* F diffusion along the Σ3 (111)[1-10] symmetric tilt grain boundary in bcc W: PBEsol (remark: the same calculation in r2SCAN missed its lab check) substitutional F energy relative to the most stable F site there 0.65 eV, relative energy of interstitial F, referenced to the most stable F state there 0.00 eV